Relaxed structures from a DFT study of Ru(CH3NC(CH3)NCH2)(Me-amd)(CO)2 adsorbed on Ru(0001) precovered with 12.6 Si per nm²

They can include metastable forms and reference structures, such as a clean host or a free molecule. Learned potentials proposed many of the starting structures, and made any amorphous part.

A slab (C10H17N4O2Ru101Si20), relaxed in rev-vdW-DF2 with the first 50 atoms held:
154
Lattice="13.5531 0 0 -6.7765 11.7373 0 0 0 27.5" pbc="T T F"
Ru 0 1.565 6
Ru 2.711 1.565 6
Ru 5.421 1.565 6
Ru 8.132 1.565 6
Ru 10.842 1.565 6
Ru -1.355 3.912 6
Ru 1.355 3.912 6
Ru 4.066 3.912 6
Ru 6.777 3.912 6
Ru 9.487 3.912 6
Ru -2.711 6.26 6
Ru 0 6.26 6
Ru 2.711 6.26 6
Ru 5.421 6.26 6
Ru 8.132 6.26 6
Ru -4.066 8.607 6
Ru -1.355 8.607 6
Ru 1.355 8.607 6
Ru 4.066 8.607 6
Ru 6.776 8.607 6
Ru -5.421 10.955 6
Ru -2.711 10.955 6
Ru 0 10.955 6
Ru 2.711 10.955 6
Ru 5.421 10.955 6
Ru 1.355 0.782 8.138
Ru 4.066 0.782 8.138
Ru 6.777 0.782 8.138
Ru 9.487 0.782 8.138
Ru 12.198 0.782 8.138
Ru 0 3.13 8.138
Ru 2.711 3.13 8.138
Ru 5.421 3.13 8.138
Ru 8.132 3.13 8.138
Ru 10.843 3.13 8.138
Ru -1.355 5.477 8.138
Ru 1.355 5.477 8.138
Ru 4.066 5.477 8.138
Ru 6.777 5.477 8.138
Ru 9.487 5.477 8.138
Ru -2.711 7.825 8.138
Ru 0 7.825 8.138
Ru 2.711 7.825 8.138
Ru 5.421 7.825 8.138
Ru 8.132 7.825 8.138
Ru -4.066 10.172 8.138
Ru -1.355 10.172 8.138
Ru 1.355 10.172 8.138
Ru 4.066 10.172 8.138
Ru 6.777 10.172 8.138
Ru 0.005 1.576 10.226
Ru 2.727 1.587 10.216
Ru 6.78 3.913 10.241
Ru -2.726 6.259 10.239
Ru 0.005 6.269 10.201
Ru 5.431 6.27 10.226
Ru 8.14 6.258 10.214
Ru -4.061 8.616 10.191
Ru -1.368 8.628 10.232
Ru 1.379 8.622 10.245
Ru 6.771 8.614 10.225
Ru -5.417 10.945 10.22
Ru -2.696 10.922 10.224
Ru 5.44 1.548 10.255
Ru 8.139 1.539 10.33
Ru 10.827 1.555 10.266
Ru -1.35 3.883 10.257
Ru 1.356 3.886 10.252
Ru 4.052 3.921 10.26
Ru 9.493 3.904 10.253
Ru 2.725 6.271 10.252
Ru 4.056 8.633 10.267
Ru 5.385 10.947 10.262
Ru -0.03 10.953 10.292
Ru 2.721 10.965 10.306
Ru 1.38 0.757 12.282
Ru 4.058 0.774 12.295
Ru -1.347 5.459 12.284
Ru 1.343 5.473 12.345
Ru 6.774 5.5 12.338
Ru -2.786 7.795 12.331
Ru 0.021 7.794 12.303
Ru 5.439 7.81 12.349
Ru 8.13 7.838 12.342
Ru -4.1 10.147 12.348
Ru 6.782 10.171 12.344
Ru 12.236 0.787 12.355
Ru 5.393 3.124 12.394
Ru 8.126 3.168 12.395
Ru 4.136 5.457 12.385
Ru 9.501 5.504 12.421
Ru 1.309 10.121 12.399
Ru 6.755 0.782 12.49
Ru 0.041 3.121 12.505
Ru 2.725 3.118 12.542
Ru 10.82 3.158 12.455
Ru 2.674 7.778 12.483
Ru -1.425 10.1 12.708
Ru 9.399 0.802 12.841
Ru 4.066 10.213 12.848
Si -1.365 8.075 14.214
Si 11.178 0.396 14.346
Si 0.159 1.171 14.279
Si 3.987 2.031 14.341
Si 6.716 2.689 14.313
Si -2.427 4.683 14.296
Si 1.172 6.97 14.328
Si 4.205 8.338 14.263
Si 6.763 8.672 14.308
Si -5.422 10.807 14.339
Si -2.946 11.172 14.306
Si 9.354 2.561 14.377
Si -0.057 4.83 14.367
Si 5.589 4.876 14.37
Si 2.876 5.09 14.355
Si 7.764 6.451 14.361
Si -3.461 6.803 14.53
Si -0.057 10.547 14.493
Si 2.362 10.525 14.466
Si 1.513 3.047 14.725
Ru 7.698 0.78 15.342
N 2.375 9.365 15.906
N 11.336 0.887 16.105
N 10.018 2.83 16.105
C 3.576 8.536 16.069
N 0.068 9.547 16.124
H 8.522 4.292 16.279
H 5.621 10.821 16.287
C 6.261 1.04 16.534
H 3.329 7.543 16.472
H -1.969 9.902 16.486
C 1.24 9.089 16.587
C 10.892 2.018 16.705
H 4.33 9.015 16.713
C 8.623 0.342 16.926
C 9.33 3.869 16.894
C 5.364 11.688 16.912
C -1.094 9.507 17.023
H 13.09 0.398 17.241
H 10.008 4.693 17.157
H -1.322 8.478 17.339
O 5.504 1.174 17.405
H 8.875 3.434 17.797
H 0.796 7.369 17.799
H 4.784 11.344 17.782
C 1.294 8.348 17.891
H -0.927 10.142 17.908
O 8.991 0.042 17.995
H -1.041 2.268 18.071
C 11.415 2.344 18.071
H 2.326 8.188 18.215
H 11.145 3.358 18.375
H 0.773 8.919 18.673
H 11.03 1.638 18.823

A slab (C10H17N4O2Ru101Si20), relaxed in rev-vdW-DF2 with the first 50 atoms held:
154
Lattice="13.5531 0 0 -6.7765 11.7373 0 0 0 27.5" pbc="T T F"
Ru 0 1.565 6
Ru 2.711 1.565 6
Ru 5.421 1.565 6
Ru 8.132 1.565 6
Ru 10.842 1.565 6
Ru -1.355 3.912 6
Ru 1.355 3.912 6
Ru 4.066 3.912 6
Ru 6.777 3.912 6
Ru 9.487 3.912 6
Ru -2.711 6.26 6
Ru 0 6.26 6
Ru 2.711 6.26 6
Ru 5.421 6.26 6
Ru 8.132 6.26 6
Ru -4.066 8.607 6
Ru -1.355 8.607 6
Ru 1.355 8.607 6
Ru 4.066 8.607 6
Ru 6.776 8.607 6
Ru -5.421 10.955 6
Ru -2.711 10.955 6
Ru 0 10.955 6
Ru 2.711 10.955 6
Ru 5.421 10.955 6
Ru 1.355 0.782 8.138
Ru 4.066 0.782 8.138
Ru 6.777 0.782 8.138
Ru 9.487 0.782 8.138
Ru 12.198 0.782 8.138
Ru 0 3.13 8.138
Ru 2.711 3.13 8.138
Ru 5.421 3.13 8.138
Ru 8.132 3.13 8.138
Ru 10.843 3.13 8.138
Ru -1.355 5.477 8.138
Ru 1.355 5.477 8.138
Ru 4.066 5.477 8.138
Ru 6.777 5.477 8.138
Ru 9.487 5.477 8.138
Ru -2.711 7.825 8.138
Ru 0 7.825 8.138
Ru 2.711 7.825 8.138
Ru 5.421 7.825 8.138
Ru 8.132 7.825 8.138
Ru -4.066 10.172 8.138
Ru -1.355 10.172 8.138
Ru 1.355 10.172 8.138
Ru 4.066 10.172 8.138
Ru 6.777 10.172 8.138
Ru -0.008 1.582 10.231
Ru 2.709 1.57 10.213
Ru 5.413 1.594 10.22
Ru 8.133 1.587 10.226
Ru 10.844 1.587 10.249
Ru 6.766 3.895 10.241
Ru -2.716 6.258 10.206
Ru 0.021 6.269 10.245
Ru 5.417 6.272 10.246
Ru -4.102 8.608 10.239
Ru -1.334 8.626 10.224
Ru -2.713 10.941 10.222
Ru -0.005 10.937 10.227
Ru -1.347 3.893 10.268
Ru 1.348 3.906 10.256
Ru 4.088 3.892 10.251
Ru 9.501 3.899 10.258
Ru 2.695 6.273 10.252
Ru 8.132 6.272 10.256
Ru 1.342 8.611 10.253
Ru 4.072 8.614 10.261
Ru 6.802 8.598 10.265
Ru -5.425 10.945 10.251
Ru 2.724 10.94 10.252
Ru 5.423 10.933 10.284
Ru 1.358 0.781 12.336
Ru 4.061 0.798 12.305
Ru 6.766 0.81 12.285
Ru 9.504 0.792 12.344
Ru 12.189 0.771 12.338
Ru 6.755 5.438 12.324
Ru -1.374 5.487 12.311
Ru -2.727 7.836 12.262
Ru 2.757 3.075 12.355
Ru 8.118 3.073 12.391
Ru 4.109 5.443 12.367
Ru 9.522 5.455 12.388
Ru 5.473 7.802 12.401
Ru -4.068 10.188 12.378
Ru 1.345 10.255 12.393
Ru 1.359 5.46 12.491
Ru -0.053 7.843 12.511
Ru 2.7 7.867 12.464
Ru -1.393 10.213 12.475
Ru 4.054 10.229 12.508
Ru 6.801 10.184 12.456
Ru 0.004 3.079 12.597
Ru 10.808 3.157 12.575
Ru 8.205 7.735 12.713
Ru 5.421 3.11 12.897
Si 1.559 3.801 14.247
Si 2.925 6.307 14.159
Si 1.27 8.811 14.221
Si 10.952 0.13 14.348
Si 5.402 5.116 14.344
Si 7.912 5.81 14.335
Si -0.071 6.236 14.264
Si -3.433 6.958 14.335
Si 4.173 8.535 14.269
Si -1.605 8.639 14.316
Si 6.796 8.644 14.326
Si -5.386 11.078 14.295
Si -2.831 11.154 14.348
Si 0.022 11.179 14.294
Si -0.128 1.328 14.369
Si 3.749 2.043 14.369
Si 6.941 2 14.396
Si 9.351 2.083 14.439
Si -1.3 4.117 14.4
Si 9.875 4.39 14.714
N 2.208 6.01 15.804
N 1.296 8.19 15.921
C 2.108 4.54 15.976
C 0.907 6.751 15.958
N 6.962 8.644 16.117
H 3.115 4.14 16.172
C 5.259 6.019 16.345
H -4.46 8.983 16.287
Ru 3.791 7.342 16.47
H 8.52 7.308 16.594
C 8.281 8.373 16.724
H 1.473 4.263 16.827
H -0.328 9.18 16.931
C 6.124 9.38 16.947
H 1.207 10.066 16.853
C 0.769 9.067 16.984
H -0.238 5.33 17.122
N 4.884 9.027 17.128
O 5.991 5.543 17.164
C 0.137 6.358 17.208
H -0.75 6.999 17.305
H -5.831 10.787 17.311
H 3.888 10.889 17.37
H 6.096 11.486 17.352
C 6.691 10.602 17.63
H 8.234 8.566 17.804
C 4.043 9.941 17.913
H 1.047 8.684 17.976
H 0.747 6.441 18.122
H 3.07 9.475 18.082
C 3.543 6.809 18.283
H 6.661 10.513 18.728
H 4.494 10.159 18.893
O 3.43 6.512 19.398

A slab (C10H17N4O2Ru101Si20), relaxed in rev-vdW-DF2 with the first 50 atoms held:
154
Lattice="13.5531 0 0 -6.7765 11.7373 0 0 0 27.5" pbc="T T F"
Ru 0 1.565 6
Ru 2.711 1.565 6
Ru 5.421 1.565 6
Ru 8.132 1.565 6
Ru 10.842 1.565 6
Ru -1.355 3.912 6
Ru 1.355 3.912 6
Ru 4.066 3.912 6
Ru 6.777 3.912 6
Ru 9.487 3.912 6
Ru -2.711 6.26 6
Ru 0 6.26 6
Ru 2.711 6.26 6
Ru 5.421 6.26 6
Ru 8.132 6.26 6
Ru -4.066 8.607 6
Ru -1.355 8.607 6
Ru 1.355 8.607 6
Ru 4.066 8.607 6
Ru 6.776 8.607 6
Ru -5.421 10.955 6
Ru -2.711 10.955 6
Ru 0 10.955 6
Ru 2.711 10.955 6
Ru 5.421 10.955 6
Ru 1.355 0.782 8.138
Ru 4.066 0.782 8.138
Ru 6.777 0.782 8.138
Ru 9.487 0.782 8.138
Ru 12.198 0.782 8.138
Ru 0 3.13 8.138
Ru 2.711 3.13 8.138
Ru 5.421 3.13 8.138
Ru 8.132 3.13 8.138
Ru 10.843 3.13 8.138
Ru -1.355 5.477 8.138
Ru 1.355 5.477 8.138
Ru 4.066 5.477 8.138
Ru 6.777 5.477 8.138
Ru 9.487 5.477 8.138
Ru -2.711 7.825 8.138
Ru 0 7.825 8.138
Ru 2.711 7.825 8.138
Ru 5.421 7.825 8.138
Ru 8.132 7.825 8.138
Ru -4.066 10.172 8.138
Ru -1.355 10.172 8.138
Ru 1.355 10.172 8.138
Ru 4.066 10.172 8.138
Ru 6.777 10.172 8.138
Ru 0.019 1.544 10.214
Ru 2.721 1.569 10.249
Ru 5.437 1.591 10.233
Ru 10.84 1.557 10.238
Ru -1.361 3.922 10.24
Ru 1.36 3.903 10.225
Ru 9.487 3.917 10.234
Ru -0.002 6.25 10.239
Ru 8.137 6.251 10.223
Ru -4.045 8.611 10.228
Ru -1.384 8.64 10.238
Ru 1.378 8.622 10.24
Ru 6.759 8.609 10.25
Ru -2.693 10.928 10.24
Ru -0.037 10.939 10.228
Ru 2.735 10.939 10.242
Ru 8.126 1.573 10.254
Ru 4.092 3.906 10.265
Ru 6.761 3.901 10.258
Ru -2.704 6.275 10.273
Ru 2.72 6.264 10.253
Ru 5.411 6.261 10.278
Ru 4.056 8.619 10.279
Ru 5.396 10.937 10.252
Ru -5.408 10.957 10.259
Ru 4.092 0.809 12.301
Ru 6.783 0.79 12.35
Ru 12.227 0.774 12.325
Ru 0.02 3.113 12.324
Ru 1.356 5.42 12.34
Ru 8.142 7.823 12.319
Ru -0.022 7.858 12.315
Ru 1.361 10.212 12.312
Ru 1.369 0.793 12.429
Ru 9.54 0.795 12.353
Ru 2.729 3.107 12.364
Ru 8.147 3.082 12.379
Ru 10.829 3.149 12.37
Ru -1.37 5.449 12.417
Ru 4.096 5.492 12.416
Ru 6.773 5.481 12.366
Ru 9.484 5.487 12.398
Ru -2.754 7.843 12.421
Ru 5.449 7.848 12.384
Ru -4.066 10.159 12.367
Ru 6.793 10.165 12.373
Ru 2.713 7.764 12.627
Ru 5.449 3.145 12.884
Ru -1.368 10.206 12.871
Ru 4.07 10.169 12.926
Si 1.036 6.901 14.076
Si 10.961 0.383 14.333
Si 9.562 2.401 14.333
Si 0.152 4.467 14.335
Si 8.019 6.28 14.315
Si -1.211 8.336 14.297
Si 2.274 9.459 14.328
Si 0.326 11.137 14.339
Si -2.987 11.273 14.339
Si 3.86 2.082 14.372
Si 7.056 2.073 14.409
Si 1.443 2.512 14.415
Si 5.558 5.032 14.406
Si -3.026 6.455 14.448
Si 7.072 8.561 14.365
Si -5.359 10.646 14.446
Si -0.116 0.717 14.492
Si -2.194 4.239 14.531
Si 3.767 6.691 14.651
Si 4.748 8.848 14.831
N 1.167 6.813 15.837
C 2.488 6.21 16.139
H 2.41 5.113 16.216
N -0.524 8.419 16.167
Ru 1.231 9.989 16.467
N 4.676 9.46 16.594
H -2.216 9.601 16.578
C 0.326 7.412 16.674
H 8.641 1.169 16.847
N 3.018 11.152 16.835
C -1.692 8.746 17.03
H 2.882 6.62 17.081
H 5.552 7.636 17.126
H -2.39 7.894 17.08
C 4.234 10.659 17.084
H 10.332 1.443 17.279
C 9.494 0.742 17.386
H 12.2 0.664 17.437
H 6.646 9.012 17.369
C 5.595 8.688 17.452
C 0.068 11.161 17.458
C 2.022 9.036 17.918
O 6.14 0.174 17.987
H -0.757 6.144 17.951
C 0.113 6.823 18.032
H -1.372 9.033 18.039
C 5.178 11.457 17.95
H 6.119 10.926 18.113
H 0.982 6.222 18.323
H 9.229 0.654 18.455
H 5.268 8.732 18.501
H -0.095 7.559 18.815
O 2.525 8.629 18.885
H 4.728 11.71 18.922

A slab (C10H17N4O2Ru101Si20), relaxed in rev-vdW-DF2 with the first 50 atoms held:
154
Lattice="13.5531 0 0 -6.7765 11.7373 0 0 0 27.5" pbc="T T F"
Ru 0 1.565 6
Ru 2.711 1.565 6
Ru 5.421 1.565 6
Ru 8.132 1.565 6
Ru 10.842 1.565 6
Ru -1.355 3.912 6
Ru 1.355 3.912 6
Ru 4.066 3.912 6
Ru 6.777 3.912 6
Ru 9.487 3.912 6
Ru -2.711 6.26 6
Ru 0 6.26 6
Ru 2.711 6.26 6
Ru 5.421 6.26 6
Ru 8.132 6.26 6
Ru -4.066 8.607 6
Ru -1.355 8.607 6
Ru 1.355 8.607 6
Ru 4.066 8.607 6
Ru 6.776 8.607 6
Ru -5.421 10.955 6
Ru -2.711 10.955 6
Ru 0 10.955 6
Ru 2.711 10.955 6
Ru 5.421 10.955 6
Ru 1.355 0.782 8.138
Ru 4.066 0.782 8.138
Ru 6.777 0.782 8.138
Ru 9.487 0.782 8.138
Ru 12.198 0.782 8.138
Ru 0 3.13 8.138
Ru 2.711 3.13 8.138
Ru 5.421 3.13 8.138
Ru 8.132 3.13 8.138
Ru 10.843 3.13 8.138
Ru -1.355 5.477 8.138
Ru 1.355 5.477 8.138
Ru 4.066 5.477 8.138
Ru 6.777 5.477 8.138
Ru 9.487 5.477 8.138
Ru -2.711 7.825 8.138
Ru 0 7.825 8.138
Ru 2.711 7.825 8.138
Ru 5.421 7.825 8.138
Ru 8.132 7.825 8.138
Ru -4.066 10.172 8.138
Ru -1.355 10.172 8.138
Ru 1.355 10.172 8.138
Ru 4.066 10.172 8.138
Ru 6.777 10.172 8.138
Ru 5.421 1.548 10.207
Ru 2.712 1.572 10.247
Ru 8.116 1.567 10.213
Ru 1.357 3.916 10.228
Ru 4.06 3.92 10.231
Ru 6.769 3.907 10.202
Ru -2.717 6.262 10.243
Ru 2.715 6.274 10.245
Ru 5.395 6.282 10.24
Ru 8.159 6.268 10.23
Ru -4.057 8.592 10.198
Ru -0.016 10.939 10.243
Ru -5.43 10.956 10.234
Ru -2.689 10.955 10.232
Ru -0.021 1.554 10.25
Ru 10.862 1.587 10.273
Ru -1.378 3.889 10.251
Ru 9.515 3.931 10.265
Ru 0.012 6.285 10.262
Ru -1.328 8.628 10.299
Ru 1.355 8.605 10.305
Ru 4.063 8.588 10.275
Ru 6.784 8.584 10.278
Ru 2.713 10.927 10.251
Ru 5.417 10.974 10.286
Ru 4.054 0.829 12.323
Ru 9.459 0.798 12.275
Ru 2.717 3.147 12.341
Ru 5.457 3.131 12.314
Ru 8.122 3.1 12.318
Ru 6.775 5.449 12.264
Ru -2.719 7.861 12.345
Ru -4.106 10.139 12.289
Ru 1.374 0.79 12.362
Ru 6.749 0.818 12.387
Ru 0.024 3.113 12.353
Ru 1.335 5.426 12.358
Ru 4.143 5.411 12.437
Ru -1.335 5.46 12.379
Ru 8.151 7.825 12.403
Ru 1.347 10.232 12.448
Ru 4.078 10.159 12.383
Ru 6.795 10.177 12.372
Ru 9.485 5.486 12.539
Ru 5.485 7.8 12.465
Ru 10.814 3.152 12.576
Ru 0.007 7.819 12.582
Ru 2.753 7.813 12.649
Ru 12.199 0.747 12.656
Ru -1.456 10.211 12.722
Si 10.434 0.047 14.21
Si 2.679 5.946 14.183
Si -3.181 11.173 14.228
Si 2.841 1.786 14.312
Si 6.721 2.318 14.277
Si 5.583 4.613 14.266
Si -2.592 6.47 14.272
Si 0.021 11.152 14.299
Si 0.407 1.841 14.435
Si 9.195 2.155 14.358
Si -1.158 3.821 14.382
Si 7.87 5.742 14.378
Si 0.032 6.009 14.373
Si 4.206 8.427 14.416
Si 1.458 8.86 14.373
Si -5.263 9.84 14.402
Si 6.909 7.918 14.526
Si -1.39 8.556 14.458
Si 6.451 11.341 14.537
Si 9.978 4.363 14.828
C 4.181 10.217 15.124
O 5.444 10.591 15.7
C 3.123 6.204 16.026
N 3.765 7.537 16.096
N -0.136 11.311 16.085
H 3.834 5.405 16.301
Ru 2.582 9.302 16.392
H -1.948 10.307 16.456
H 4.709 0.348 16.681
H 2.255 6.164 16.701
C -1.415 11.204 16.807
C 7.657 0.113 16.861
H 5.802 6.014 16.904
N 2.046 11.269 16.91
C 4.606 7.772 17.227
H 9.921 1.302 17.382
H 8.031 2.162 17.383
C 1.171 8.586 17.386
H 4.077 11.531 17.383
H 6.332 1.689 17.516
C 9.886 0.233 17.642
C 7.357 1.343 17.68
C 5.629 6.777 17.676
N 4.322 8.906 17.763
H 6.588 7.272 17.881
H -1.214 11.049 17.878
O 0.264 8.202 18.009
H 5.743 10.251 18.481
H 5.299 6.272 18.6
H 9.728 0.14 18.73
H 7.516 1.157 18.755
C 5.073 9.464 18.866
H 5.677 8.715 19.4
H 4.377 9.93 19.577

A slab (Ru100Si20), relaxed in rev-vdW-DF2 with the first 50 atoms held:
120
Lattice="13.5531 0 0 -6.7765 11.7373 0 0 0 27.5" pbc="T T F"
Ru 0 1.565 6
Ru 2.711 1.565 6
Ru 5.421 1.565 6
Ru 8.132 1.565 6
Ru 10.842 1.565 6
Ru -1.355 3.912 6
Ru 1.355 3.912 6
Ru 4.066 3.912 6
Ru 6.777 3.912 6
Ru 9.487 3.912 6
Ru -2.711 6.26 6
Ru 0 6.26 6
Ru 2.711 6.26 6
Ru 5.421 6.26 6
Ru 8.132 6.26 6
Ru -4.066 8.607 6
Ru -1.355 8.607 6
Ru 1.355 8.607 6
Ru 4.066 8.607 6
Ru 6.776 8.607 6
Ru -5.421 10.955 6
Ru -2.711 10.955 6
Ru 0 10.955 6
Ru 2.711 10.955 6
Ru 5.421 10.955 6
Ru 1.355 0.782 8.138
Ru 4.066 0.782 8.138
Ru 6.777 0.782 8.138
Ru 9.487 0.782 8.138
Ru 12.198 0.782 8.138
Ru 0 3.13 8.138
Ru 2.711 3.13 8.138
Ru 5.421 3.13 8.138
Ru 8.132 3.13 8.138
Ru 10.843 3.13 8.138
Ru -1.355 5.477 8.138
Ru 1.355 5.477 8.138
Ru 4.066 5.477 8.138
Ru 6.777 5.477 8.138
Ru 9.487 5.477 8.138
Ru -2.711 7.825 8.138
Ru 0 7.825 8.138
Ru 2.711 7.825 8.138
Ru 5.421 7.825 8.138
Ru 8.132 7.825 8.138
Ru -4.066 10.172 8.138
Ru -1.355 10.172 8.138
Ru 1.355 10.172 8.138
Ru 4.066 10.172 8.138
Ru 6.777 10.172 8.138
Ru 0.004 1.589 10.236
Ru 2.704 1.565 10.204
Ru 5.42 1.586 10.216
Ru 8.132 1.583 10.234
Ru 10.841 1.583 10.239
Ru 4.085 3.889 10.215
Ru 6.763 3.888 10.243
Ru -2.717 6.268 10.201
Ru 2.682 6.257 10.242
Ru 5.428 6.267 10.215
Ru 8.141 6.269 10.239
Ru 1.35 8.604 10.241
Ru -5.42 10.941 10.242
Ru -2.7 10.928 10.25
Ru -0.03 10.931 10.219
Ru 2.721 10.947 10.229
Ru -1.339 3.896 10.26
Ru 1.329 3.943 10.276
Ru 9.486 3.919 10.271
Ru 0.05 6.258 10.265
Ru -4.08 8.606 10.262
Ru -1.348 8.629 10.272
Ru 4.063 8.613 10.263
Ru 6.79 8.599 10.267
Ru 5.413 10.945 10.256
Ru 1.353 0.777 12.344
Ru 4.047 0.815 12.298
Ru 6.769 0.788 12.283
Ru 12.189 0.775 12.333
Ru 2.739 3.099 12.301
Ru 4.131 5.442 12.282
Ru -1.345 5.505 12.311
Ru 6.748 5.45 12.315
Ru 1.349 10.23 12.318
Ru 9.502 0.78 12.361
Ru 8.124 3.082 12.409
Ru 10.811 3.143 12.437
Ru 9.542 5.484 12.378
Ru -2.696 7.786 12.351
Ru 2.741 7.827 12.411
Ru 5.415 7.807 12.393
Ru 6.777 10.188 12.377
Ru 0.029 7.849 12.476
Ru -4.086 10.198 12.464
Ru 4.048 10.208 12.492
Ru 0.011 3.102 12.631
Ru 8.111 7.761 12.613
Ru -1.382 10.19 12.72
Ru 5.415 3.109 12.871
Ru 1.462 5.487 12.853
Si 10.973 0.136 14.342
Si 3.719 2.151 14.339
Si -1.406 4.183 14.348
Si 7.916 5.996 14.341
Si 3.28 6.295 14.347
Si -3.942 8.521 14.346
Si 1.498 8.943 14.326
Si 0.174 11.136 14.318
Si -0.116 1.338 14.354
Si 6.923 1.943 14.393
Si 1.643 3.569 14.402
Si 5.46 5.035 14.354
Si -0.232 6.309 14.394
Si -1.469 8.411 14.416
Si 4.07 8.629 14.429
Si 6.65 8.774 14.37
Si -5.5 11.001 14.386
Si -2.932 11.321 14.38
Si 9.307 2.051 14.469
Si 9.788 4.337 14.529
